Calculations on the elementary step SiFI* → SiF* + I* at the Ni/Si-terminated (111) surface of NiSi with optB88-vdW//rev-vdW-DF2 (remark: not checked against measurements; the surface itself rearranges; an adsorbate has partly split) yield a reaction energy with each species adsorbed separately of -0.70 eV.
Calculations on N(CH3)3 loss from AlH3(N(CH3)3)* to give AlH3* + N(CH3)3* on nickel (111) with rev-vdW-DF2 (remark: this method puts whole depositions too far uphill) yield a reaction energy with each species adsorbed separately of 0.74 eV.